scalar-relativistic r²SCAN gives a two-atom system of uncharged Te and Pb in free space (state: lowest found, energy reference: free atoms) (remark: not checked against measurements) an interaction energy (0.9 Å apart) of 590.0 eV, an interaction energy (1 Å apart) of 374.3 eV and an interaction energy (1.1 Å apart) of 239.3 eV.
scalar-relativistic MP2 predicts that a two-atom system of uncharged Br and Bi in free space (state: lowest found, energy reference: free atoms) (remark: not checked against measurements; lacks spin-orbit coupling, which matters here) has an interaction energy (1.8 Å apart) of 8.260 eV, an interaction energy (2 Å apart) of 1.708 eV, an interaction energy (2.2 Å apart) of -1.200 eV and an interaction energy (2.4 Å apart) of -2.295 eV.